crystal	symmetry	system	experimental value	functional	result
Ti3Nb2	I4/mmm	-	-	optB86b-vdW	density 6.41 g cm⁻³; E_hull (compound itself excluded from the hull) 75 meV per atom; electronic density of states at the Fermi level N(EF) 1.69 per eV per atom
MgHgTe2	R3m, rhombohedral	S_i	-	the study of a defect (r2SCAN+rVV10, against HSE06's band edges)	E_f(defect) at EF = (EV + EC)/2 for the most favorable chemical potentials 1.70 eV; formation energy of the interstitial with the Fermi level at midgap, referenced to the pure element 0.27 eV
Hf4BN2	Cmcm	(130) surface	-	r2SCAN meta-GGA	molecular NH3 adsorption energy (DFT, r2SCAN) -1.11 eV
Rb2LiAsO4	Cmc2_1, orthorhombic	-	-	derived from the study of a defect (r2SCAN, against HSE06's band edges), and from the study of self-trapping (r2SCAN, with the carrier's self-interaction removed)	reaction energy for replacement of a hole by a proton -0.90 eV
ScCu3	I4/mmm, tetragonal	(100)-oriented surface	-	r2SCAN meta-GGA	surface energy γ 1.52 J/m²
schafarzikite-type ZnSb2O4	-	(210)-oriented surface	-	r2SCAN meta-GGA	surface energy γ 0.39 J/m²
1T-Gd2CCl2	-	-	-	r2SCAN+rVV10	elongation of the Wulff shape 1; particle flatness (Wulff model) 5.9; Wulff area ratio A_{hkl}/A_total for the dominant form 73 %; area-weighted mean surface energy from the Wulff construction 0.28 J/m²; nanoparticle formation energy (size 5 nm) -1.683 eV atom⁻¹; Wadell sphericity of the Wulff polyhedron 0.58
SrFe2(PO4)2	P21/c	-	-	r2SCAN+U	modulus of elasticity in shear 45 GPa; Young's modulus 114 GPa
Zr2TiC3	P-3m1	-	-	r2SCAN meta-GGA	density 6.09 g cm⁻³; E_hull (compound itself excluded from the hull) 56 meV per atom; cohesive energy (E_coh) 7.42 eV atom⁻¹; electronic density of states at the Fermi level N(EF) 0.13 per eV per atom
YBi17In6O36	P1, triclinic	-	-	r2SCANh	atomic volume 16.3 Å3/atom
MgIn2Te4	I-4	-	MgIn2Te4 (β-Cu2HgI4 type, I-42m): density = 5.39 g/cm³	r2SCAN+rVV10	density 5.15 g cm⁻³; cohesive energy (E_coh) 3.05 eV atom⁻¹
LaZn3Si	I4mm, tetragonal	(112)-oriented surface	-	r2SCAN meta-GGA	molecular CH4 adsorption energy (DFT, r2SCAN) -0.22 eV
Zn4BeS5	I-4m2, tetragonal	(101)-oriented surface	-	r2SCAN meta-GGA	surface energy γ 0.66 J/m²
YBi2O4I	P4/mmm, tetragonal	-	-	r2SCAN+rVV10	ΔHf -2.15 eV atom⁻¹
MgCd2O3	Cmc2_1, orthorhombic	neutral V_O	-	HSE06 hybrid DFT	net magnetic moment of the vacancy supercell relative to the pristine supercell 0.00 Bohr magnetons
BaAu5	P6/mmm, hexagonal	compare: mixture	-	PBEsol against the same mixture relaxed again	PBEsol decomposition energy ΔE_decomp (compound minus competing-phase mixture) -56 meV per atom